DFT results

RPBE gives an O vacancy near the SiO$_2$/Si(001) interface (model 2) (5.0 Å into the amorphous SiO2 from interface 1, total charge 0, reaction: Si-Si + H2O → Si-OH + H-Si) (remark: one path at one site in one model; may include a change elsewhere in the stack; not checked against measurements) an activation barrier in the forward direction of 1.47 eV, an E$_a$,rev of 2.58 eV and an energy of reaction (final minus initial state) of -1.11 eV. HISS predicts that a Si_3≡Si• defect near the interface of the HfO$_2$/SiO$_2$/Si(001) stack (0.6 Å into the Si from interface 4, the lower (001) face of Si against SiO2, total charge 0, reaction: Si-H → bare Si + H on a nearby anion) (remark: one path at one site in one model; the same calculation in HSE06 missed its lab check) has an activation barrier in the forward direction of 2.43 eV. RPBE predicts that V_O defect in the interface region of a-SiO$_2$ on a-InGaZnO$_4$, interface model 2 (1.8 Å into the amorphous SiO2 from interface 1, total charge 0, reaction: Si-Si + H2 → Si-H + H-Si) (remark: one path at one site in one model; not checked against measurements) has an activation barrier in the forward direction of 1.72 eV, an E$_a$,rev of 2.73 eV and an energy of reaction (final minus initial state) of -1.01 eV. RPBE gives normal Hf-O bond near the interface of a-HfO$_2$ on a-In$_3$GaZn$_2$O$_8$ (0.8 Å into the amorphous HfO2 from interface 1, total charge 0, reaction: Hf-O + H2 → Hf-H + H-O) (remark: one path at one site in one model; not checked against measurements) an activation barrier in the forward direction of 0.61 eV, an E$_a$,rev of 0.53 eV and an energy of reaction (final minus initial state) of 0.08 eV.